[AM05] monoclinic aluminum orthoniobate in C2/m, gold-for-niobium substitution, site fraction 1/6 (remark: doubtful: it includes the strain energy of another functional's geometry): energy of substitution = 12.1 eV
[PET-OMat-S (machine-learned potential)] Ti3AlC2 in P63/mmc, Na substituting for Ti (3-fold site), 1 in 24: energy of substitution = 4.4 eV
[BEEF-vdW] trigonal Hf3Zr3ZnBi2 in P31m, tin-for-bismuth substitution, site fraction 1/12 (remark: doubtful: it includes the strain energy of another functional's geometry): energy of substitution = -0.5 eV
[optB86b-vdW] B20 cobalt monosilicide in P2_13, titanium-for-cobalt substitution, site fraction 1/16 (remark: doubtful: it includes the strain energy of another functional's geometry): energy of substitution = 1.7 eV
[MACE-MPA-0 (machine-learned potential)] A15 Ti3Pt, germanium-for-titanium substitution, site fraction 1/24: energy of substitution = -0.1 eV
[DFT-r2SCAN] orthorhombic MgCu2SiS4 in Pmn2_1, rhenium-for-copper substitution, site fraction 1/8: energy of substitution = 4.6 eV
[DFT-PBEsol] Cu3AsS4 in I-42m, Li substituting for As, 1 in 4: energy of substitution = -0.6 eV
[TM] In3Al3N2As4 in P3m1, Ge substituting for As (site 3 of 4), 1 in 12 (remark: doubtful: it includes the strain energy of another functional's geometry): energy of substitution = 1.8 eV
[DFT-r2SCAN] La2Cu2O5 in Pbam, Lu substituting for La, 1 in 8: energy of substitution = 0.5 eV
[DFT-HSE06] trigonal Ta2WSe4Te2 in P3m1, iodine-for-selenium substitution (site 2 of 4), site fraction 1/16 (remark: doubtful: it includes the strain energy of another functional's geometry): energy of substitution = 0.0 eV
[BEEF-vdW] orthorhombic Cu3AsTe4 in Pmn2_1, lead-for-arsenic substitution, site fraction 1/4 (remark: doubtful: it includes the strain energy of another functional's geometry): energy of substitution = -0.4 eV
[r²SCAN+SOC] Cu2ZnGeTe4 in I-42m, Pt substituting for Cu, 1 in 10: energy of substitution = 0.7 eV
[r²SCAN+SOC] AuAg2 in Immm, Pd substituting for Au, 1 in 9 (remark: doubtful: it includes the strain energy of another functional's geometry): energy of substitution = -0.2 eV
[rMS-RPBEl] H2CuSe2O6 in P21/c, Bi substituting for Cu, 1 in 4 (remark: not the ground state; doubtful: it includes the strain energy of another functional's geometry): energy of substitution = -0.3 eV
[DFT (LDA)] HgZn3Se2Te2 in P3m1, Sb substituting for Se (next to 4 Zn), 1 in 8 (remark: doubtful: it includes the strain energy of another functional's geometry): energy of substitution = 1.9 eV
[PET-OMat-S (machine-learned potential)] B20 PtAl in P213, Bi substituting for Pt, 1 in 16: energy of substitution = 4.5 eV
[DFT-HSE06] tetragonal WFeIr6 in P4/mmm, gold-for-iridium substitution (site 2 of 2), site fraction 1/24 (remark: doubtful: it includes the strain energy of another functional's geometry): energy of substitution = 1.2 eV
[PET-OMAD-S (machine-learned potential)] Hf4NiGe4 in C2/m, V substituting for Hf (14-fold site), 1 in 12: energy of substitution = 1.5 eV
[r²SCAN+SOC] LiCuAl2Se4 in I-4, Zn substituting for Li, 1 in 8 (remark: doubtful): energy of substitution = 3.1 eV
[r²SCAN+rVV10] rock-salt cadmium monosulfide in Fm-3m, chromium-for-cadmium substitution, site fraction 1/27 (remark: doubtful): energy of substitution = -0.3 eV
[DFT (LDA)] rhombohedral YPt4Ga2Al in R-3m, indium-for-aluminum substitution, site fraction 1/4 (remark: doubtful: it includes the strain energy of another functional's geometry): energy of substitution = 2.1 eV
[vdW-DF-cx] RhCu2Al3 in P4/mmm, Si substituting for Al (next to 6 Al, 4 Cu and 4 Rh), 1 in 12 (remark: doubtful: it includes the strain energy of another functional's geometry): energy of substitution = 0.9 eV
[DFT (LDA)] trigonal ordered Ga0.5Al0.5P in P3m1, indium-for-aluminum substitution (site 3 of 4), site fraction 1/16 (remark: doubtful: it includes the strain energy of another functional's geometry): energy of substitution = 1.0 eV
[DFT-HSE06] tetragonal NiCu2Al3 in P4/mmm, gold-for-copper substitution, site fraction 1/8: energy of substitution = -0.1 eV